First-principles data

formula	symmetry	theory	remark	result
cesium rhodium silicide CsRh2Si2	I4/mmm	r2SCAN meta-GGA	-	magnetization M 0.00 μB/atom
magnesium titanium hydride MgTiH4	R-3m	r2SCAN meta-GGA	-	atomisation energy per atom 3.00 eV atom⁻¹
La3AlO	Pm-3m	anisotropic Eliashberg theory in PBEsol	-	Tc (aniso. Eliashberg) 0.0 K
NbMoO5Cl	Pm	r2SCAN+rVV10	without LO-TO splitting	highest Γ-point phonon frequency 1031 cm^-1
Sr3Ca	Pm-3m	r2SCAN meta-GGA	-	enthalpy of formation 0.01 eV atom⁻¹
intermetallic NbCr2Al	P42/mmc	DFT (PBEsol)	-	enthalpy of formation 0.03 eV atom⁻¹
strontium magnesium nitride SrMg2N2	P-3m1	r2SCAN with independent particles and HSE06's gap, at 589 nm	-	refractive-index anisotropy Δn at 589 nm (when below the direct energy gap) 0.089; index of refraction at λ = 589 nm (if hν is below the direct bandgap) 2.37
LiMoO2(AsO4)	Pna21	HSE06 hybrid DFT	-	calculated band gap 4.29 eV